Calculated properties

formula	symmetry	system	functional	remark	calculated Eg(surface) [eV]
ZnSeO4·H2O	C2/c	(010) surface, ending in 2 O over 2 H	r²SCAN	-	3.12
Cd2ZnO3	Imm2	(010) surface, ending in Cd over O	r²SCAN	-	0.04
orthorhombic inverse perovskite Sr₃SiO	-	(001) facet, top layer 2 Sr, then Sr	r2SCAN+rVV10	-	0.18
ZnNi₄O₅	Immm, orthorhombic	(010) facet, top layer ZnNi₄O₅, then ZnNi₄O₅	r2SCAN+U	-	2.50
SrCaSn₂O₆	Pmn2₁, orthorhombic	(010) facet, top layer 2 O, then Ca	r²SCAN	-	2.14
orthorhombic Sb2Se3	Pnma	(100) surface, ending in Se over Sb	r2SCAN+rVV10	-	1.11
C₁₂H₁₀Dy₂O₁₆	P1̄, triclinic	(100) facet, top layer H, then H, HO (out of DyCHO₃), O (out of HO), H (out of HO), O, DyCO₂ (out of DyCHO₃), H and 2 C	r2SCAN+rVV10	4f levels left out	3.63
Cu₂InGaO₄	P3̄m1, trigonal	(101̄1) facet, top layer a half-occupied layer of In, then O	r²SCAN	-	0.00